We ran r²SCAN+rVV10 on the band of the O-H stretch of weakly hydrogen-bonded OH bonded to two Al (the lower in wavenumber of 2 such; one mode per cell) at the reacting site before the step O-SiMe3* + TiCl4 → O-TiCl3* + SiMe3Cl (earlier: SiMe3(NMe2) binds at O-H and loses NMe2 as HNMe2) on hydroxylated α-Al2O3(0001) slab bearing 15.3 bridging OH per square nanometer of surface (1.4 nm² cell) (remark: such values missed their lab check in r2SCAN+rVV10) and found that its harmonic frequency is 3853 cm^-1 and its ν̃_harm with H replaced by ²H is 2803 cm^-1.

We ran r²SCAN+rVV10 on a loss peak (mostly the antisymmetric C-H stretch of CH3 bonded to Si) in the infrared difference spectrum (after less before, reacting groups only, field normal to the surface, 20 cm-1 line width) of the step F* + SiMe3* → SiMe3F (earlier: SiMe3F dissociates at its bond to F) on bare Mo(110) surface (1.1 nm² cell) (remark: such values missed their lab check in r2SCAN+rVV10; the product may have lower forms) and found that its harmonic frequency is 3084 cm^-1.

We ran r²SCAN+rVV10 on the band of the twist of NH2 bonded to Hf and Si (mixed with the rock of NH2 bonded to Hf and Si; one mode per cell) at the reacting site after the step N-Hf(NH2)(NEtMe)2* + NH3 → N-Hf(NH2)2(NEtMe)* + HNEtMe (earlier: Hf(NEtMe)4 binds at N-H and loses NEtMe as HNEtMe, then NH3 replaces the grafted group's NEtMe with NH2, releasing HNEtMe) on β-Si3N4(0001) with 6.0 NH2/nm² and 6.0 NH/nm² (1.5 nm² cell) (remark: such values missed their lab check in r2SCAN+rVV10; the product may have lower forms) and found that its harmonic frequency is 915 cm^-1.

When the band of the Co-C stretch of CH bonded to two C and Co (mixed with the skeletal bend at CH bonded to two C and Co; one mode per cell) at the reacting site after the step CoCp(CO)2 → Co(C5H5)(CO)* + CO* on bare Ru(0001) surface (1.0 nm² cell) is calculated with GGA-PBEsol (remark: such values missed their lab check in r2SCAN+rVV10; the product may have lower forms), the harmonic frequency is 361 cm^-1.

When the band of the bend of OH bonded to Si (the higher in wavenumber of 2 such; one mode per cell) at the reacting site after the step O-HfBr3* + NH3 → O-HfBr2(NH2)* + HBr (earlier: HfBr4 binds at O-H and loses Br as HBr) on hydroxylated α-cristobalite SiO2(101) (single silanols, 4.9 OH/nm²) (1.6 nm² cell) is calculated with r²SCAN+rVV10 (remark: such values missed their lab check in r2SCAN+rVV10; the product may have lower forms), the harmonic frequency is 1141 cm^-1 and the ν̃_harm with H replaced by ²H is 840 cm^-1.

When C on O's site next to C on O's site in HfO2 (Pca21) (charge 0, at a 4-fold site of O, C1 symmetry, local vibrational mode: the 2nd highest of 2, mainly a stretch of Hf-C) is calculated with RPBE at r²SCAN's lattice (remark: its lab check passed, but had no case like this; may lie within the host's longitudinal optical band), the harmonic vibrational frequency is 783 cm^-1.

When the band of the Si-H stretch of SiH3 bonded to O (the 2nd highest in wavenumber of 3 such; one mode per cell) at the reacting site before the step O-H* + O-SiH3* → (O)2SiH2* + H2 (earlier: SiH3(NiPr2) binds at O-H and loses NiPr2 as HNiPr2) on InGaZnO4 (amorphous, surface OH: 6.9 nm⁻²) (1.2 nm² cell) is calculated with r²SCAN+rVV10 (remark: such values missed their lab check in r2SCAN+rVV10; one small patch, and a learned potential made the glass), the harmonic frequency is 2166 cm^-1, the anharmonic wavenumber estimated from a Morse potential is 2090 cm^-1 and the ν̃_harm with H replaced by ²H is 1555 cm^-1.

When N on P's site next to O on P's site in zinc-blende InP (F-43m) (charge +1, Cs symmetry, local vibrational mode: the 3rd highest of 6, shared by the defect's N and O) is calculated with HSE06 at r²SCAN's lattice (remark: the structure may be metastable in r2SCAN), the harmonic wavenumber for a supercell of 64 lattice sites with single-k-point sampling is 405 cm^-1.

We ran GGA-PBEsol on the band of the rock of CH3 bonded to N (mixed with the antisymmetric N-C stretch of CH3 bonded to N; the 3rd highest in wavenumber of 3 such; 6 modes per cell) at the reacting site after the step Si-H* + Hf(NMe2)4 → Si-Hf(NMe2)3* + HNMe2 on 4H-SiC(0001) with one Si–H bond at every outermost Si atom (1.0 nm² cell) (remark: the product may have lower forms) and found that its intensity-weighted band centre (harmonic) is 1035 cm^-1.

When a gain peak (mostly the Si-H stretch of SiH bonded to three Si; the lower in wavenumber of 2 such) in the infrared difference spectrum (after less before, reacting groups only, field normal to the surface, 20 cm-1 line width) of the step H2O(g) → OH* + H* (at two bonded surface atoms (bare Si and bare Si)) on otherwise H-saturated Si(110) surface (1.3 nm² cell) is calculated with r²SCAN+rVV10 (remark: the product may have lower forms), the harmonic frequency is 2095 cm^-1.

When the band of the antisymmetric C-H stretch of CH3 bonded to Ir (2 modes per cell) at the reacting site after the step SiMe3* → SiMe2* + Me* (earlier: SiMe3(NMe2) dissociates at its bond to NMe2) on bare Ir(111) (1.0 nm² cell) is calculated with GGA-PBEsol (remark: such values missed their lab check in r2SCAN+rVV10; the product may have lower forms), the intensity-weighted band centre (harmonic) is 3027 cm^-1.

We ran r²SCAN on a nitrogen–sodium defect pair (N_O–Na_Mg) in magnesium monoxide (MgO) (charge +4, Cs symmetry, local vibrational mode: the 3rd highest of 3) (remark: its lab check passed, but had no case like this) and found that its harmonic vibrational frequency is 779 cm^-1 and its harmonic frequency ω with nitrogen-15 substituted for the defect's nitrogen-14 atom is 765 cm^-1.

When carbon on the oxygen site (C_O) in hafnium zirconate (HfZrO4) (Pc) (polar orthorhombic phase, Hf and Zr in alternate (001) planes, charge +3, at a 4-fold site of O, C1 symmetry, local vibrational mode: the highest of 2) is calculated with PBEsol at r²SCAN's lattice (remark: its lab check passed, but had no case like this), the harmonic vibrational frequency is 1042 cm^-1.

We ran HSE06 at r²SCAN's lattice on a boron–magnesium defect pair (B_Ga–Mg_Ga) in gallium monoarsenide (GaAs) (charge -1, Cs symmetry, local vibrational mode: the 3rd highest of 6) and found that its harmonic wavenumber for a supercell of 64 lattice sites with single-k-point sampling is 483 cm^-1.

We ran HSE06 at r²SCAN's lattice on a silicon–vacancy defect pair (Si_Sb–V_Sb) in gallium(III) antimonide (GaSb) (charge 0, C1 symmetry, local vibrational mode: the 3rd highest of 3) and found that its harmonic wavenumber for a supercell of 64 lattice sites with single-k-point sampling is 322 cm^-1.

We ran rev-vdW-DF2 on the band of the wag of BH2 bonded to two Ge (one mode per cell) at the reacting site after the step BH3(g) → BH2* + H* (at the two atoms of one dimer (bare Ge and bare Ge)) on bare Ge(001)-2×1 (2.6 nm² cell) (remark: other bonds also changed, which the equation doesn't show; the product may have lower forms) and found that its harmonic frequency is 726 cm^-1.

We ran r²SCAN on a silicon–silicon defect pair (Si_Al–Si_Al) in aluminium arsenide (AlAs) (charge 0, Cs symmetry, local vibrational mode: the 5th highest of 6 found about its light atoms, mostly of atoms other than the defect's Si and Si, in a phonon gap) (remark: its lab check passed, but had no case like this; the defect has a further local mode, which wasn't calculated) and found that its harmonic vibrational frequency is 296 cm^-1 and its harmonic vibrational wavenumber with ³⁰Si substituted for ²⁸Si at both Si atoms of the defect is 295 cm^-1.

When a hydrogen–oxygen defect pair (H_i–O_i) in hexagonal lanthanum sesquioxide (charge -1, at a 6-fold site of O, C2h symmetry, local vibrational mode: the 2nd highest of 5, an asymmetric O-H-O stretch) is calculated with r²SCAN (remark: the structure may be metastable in r2SCAN), the harmonic vibrational frequency is 1258 cm^-1, the harmonic wavenumber for a supercell of 70 lattice sites with single-k-point sampling is 1256 cm^-1 and the ω_harm (defect H → D) is 912 cm^-1.